{"formula": "H in place of one Ru atom 2.1 Å below the Ru(0001) surface", "case": "H sits at the side of the vacancy, whose formation is included", "xc": "rev-vdW-DF2", "remark": "this method missed its lab check on pure metals", "defect formation energy of substitutional H at Ru site, referenced to gaseous ½ H2 and elemental solid Ru [eV]": 2.33, "segregation energy E_seg with respect to the same type of site at a depth of 4.2 Å (negative if this site is favoured) [eV]": -0.27}
{"formula": "AlSb (aluminum antimonide)", "case": "Pd in an interstitial position (Pd_{i}), optimal growth conditions for doping, Pd at -1.36 eV on a chemical-potential scale where the pure element is 0", "xc": "r²SCAN+rVV10 with HSE06 band edges", "remark": "a lower state may be missing; the defect may not keep this charge in a larger cell; not checked against measurements", "E_f(q = +3, E_F = E_VBM) [eV]": 2.48, "E_f(q = +2, E_F = E_VBM) [eV]": 1.92, "E_f(q = +1, E_F = E_VBM) [eV]": 1.69}
{"formula": "gaseous Mo(PF3)5", "case": "name: pentakis(trifluorophosphine)molybdenum", "xc": "binary-encounter-Bethe (BEB) theory on G0W0 levels//ωB97X-D3(BJ)", "remark": "not checked against measurements", "total electron-impact ionization cross section Q_ion(70 eV) [Å²]": 33.1, "total electron-impact ionization cross section Q_ion(100 eV) [Å²]": 34.8, "total electron-impact ionization cross section Q_ion(200 eV) [Å²]": 31.1, "total electron-impact ionization cross section Q_ion(500 eV) [Å²]": 20.2, "total electron-impact ionization cross section Q_ion(1000 eV) [Å²]": 12.7}
{"formula": "(0001) face of bare rhenium", "case": "ordered monolayer of the phosphonic acid C4H11O3P (R-PO(OH)2 → RPO3H* + ½ H2, R = butyl)", "xc": "rev-vdW-DF2", "remark": "this kind of calculation missed its lab check", "grafting density giving the lowest per-molecule energy (of 3.81, 4.36 and 5.08) [molecules/nm²]": 5.08}
{"formula": "cleavage by aqueous HF of the Si–N bond of SiF2-NH in cyclic SiF2NH(SiH2NH), a cluster model for silicon nitride", "case": "3 extra explicit H2O, [etchant] = 1 M, associative pathway", "xc": "ωB97M-V/SMD//B3LYP-D4", "remark": "this method missed its lab check; ωB97M-V's Si-N barriers are far below those from measured etch rates", "ΔE‡_elec(gas) contribution to ΔG‡ (25 °C) [kJ mol⁻¹]": -0.2, "contribution of implicit solvation to the free energy of activation at 25 °C [kJ mol⁻¹]": -13.8, "ZPE contribution to ΔG‡ at 25 °C [kJ mol⁻¹]": 0.3, "ΔH‡_thermal (25 °C, excl. ZPE) [kJ mol⁻¹]": 1.7, "entropic contribution (−TΔS‡) to the Gibbs free energy of activation at 25 °C [kJ mol⁻¹]": 44.4}
{"formula": "SiO2 on Si(001)", "case": "Si atom (bonded to 1 S at 2.08 Å and 3 Si at 2.33 to 2.40 Å; bonded to the added S; 0.8 Å into the Si from the interface) at a Si dangling bond (backed by three Si, a model of the Pb1 centre) with added S (charge 0; spin moment 1 μB; 0.3 Å into the Si from the interface) in a stack", "xc": "HSE06 hybrid DFT", "remark": "one small model of the interface", "ground-state Si partial charge from intrinsic atomic orbitals [e]": 0.13}
{"formula": "Ti2CN", "sg": "I41/amd", "case": "Li migration by the vacancy mechanism, an ordered alloy, on Ti's site, paired with a vacancy of Ti", "xc": "optB86b-vdW on r²SCAN geometries", "remark": "the same calculation in r2SCAN missed its lab check", "activation energy of diffusion at a fixed vacancy concentration [eV]": 3.89}
{"formula": "Zn_3/m-HfO2(-111) with 2.3 terminal OH/nm² and 2.3 bridging OH/nm²", "case": "lowest-energy structure found, unreacted with the surface", "xc": "r²SCAN+rVV10", "remark": "this method missed its lab check", "energy per atom to break the cluster up completely into isolated adatoms on the surface [eV]": 0.08, "energy to remove one atom from the cluster as an isolated adatom [eV]": 0.15, "formation energy per atom relative to the bulk metal [eV]": 1.13, "cluster binding energy per atom with respect to atoms in vacuum (> 0 if bound) [eV]": 0.56}
{"formula": "amorphous In-Ga oxide (In:Ga = 2:1)", "case": "O atom (bonded to 2 In and 1 Ga at 1.93 to 2.13 Å), defect-free, quenched sample 8", "xc": "LAK on r²SCAN geometries", "remark": "such values missed their lab check; a learned potential made the glass", "¹⁷O C_Q [MHz]": 5.35}
{"formula": "(111) face of bare iridium", "case": "ordered monolayer of the sulfonic acid C4H10O3S (R-SO3H → RSO3* + ½ H2, R = butyl)", "xc": "optB88-vdW on rev-vdW-DF2 geometries", "remark": "not checked against measurements; a thicker slab probably binds a little more strongly; a small difference, which magnifies errors", "reaction energy per additional molecule as coverage goes from 3.93 to 4.49 nm⁻² (negative if favourable) [eV]": -1.4, "reaction energy per additional molecule as coverage goes from 4.49 to 5.24 nm⁻² (negative if favourable) [eV]": -0.4}
{"formula": "clean alpha-Al2O3 (0001)", "case": "ordered monolayer of the carboxylic acid C5H10O2 (R-COOH → RCOO* + H*, R = butyl, H* on a surface anion)", "xc": "BEEF-vdW on rev-vdW-DF2 geometries", "remark": "this kind of calculation missed its lab check", "grafting density giving the lowest per-molecule energy (of 2.56, 3.41 and 5.11) [molecules/nm²]": 3.41}
{"formula": "orthorhombic (Pca2_1) Hf0.5Zr0.5O2(001) ferroelectric capacitor with Mo(110) electrodes at zero bias", "case": "8 cation planes thick, ordered alloy, bcc Mo strained to fit the film, abrupt single-domain model, polarization counted from cubic fluorite, with Al in place of the metal of the electrode's first plane at its top interface, polarized away from the top interface, at the interface that the polarization points toward", "xc": "r²SCAN+rVV10", "remark": "not checked against measurements; an electrode reconstructed; the film reconstructed here", "number of contacts per unit area between film Zr and electrode Mo atoms [per nm²]": 13.9, "shortest Zr(film)–Mo(electrode) distance [angstrom]": 2.79, "average Zr(film)–Mo(electrode) bond length [angstrom]": 3.18}